First-principles data

We ran r2SCAN+rVV10 with HSE06 band edges on Sr on Tb's site in Sr2TbAlSe5 in Cmc21 (remark: further charges may be stable) and found that its E_ZPL (electron capture, initial charge 0) is 2.08 eV, its Franck–Condon relaxation energy on electron trapping by the 0 charge state is 0.42 eV, its average phonon energy for electron capture in charge state 0 is 21 meV, its lower bound to the Huang-Rhys S factor for electron capture at a centre in charge state 0 is 19.5, its classical ΔE_b for nonradiative electron capture at charge 0 is 1.67 eV and its emission peak energy for radiative electron capture in charge state 0 is 1.67 eV.
When a phosphorus-on-indium antisite defect in CuAu-type InGaP2 is calculated with HSE, the zero-phonon line (ZPL) for hole capture at q = +1 is 1.06 eV, the relaxation energy E_rel (hole capture, initial charge +1) is 0.32 eV, the mean phonon energy ħω for hole capture at q = +1 is 32 meV, the lower bound on the Huang–Rhys factor S for hole capture in charge state +1 is 9.8, the classical barrier height E_b for nonradiative h⁺ capture at q = +1 is 0.43 eV and the photoluminescence peak energy for radiative recombination of a valence-band hole with the defect in charge state +1 is 0.74 eV.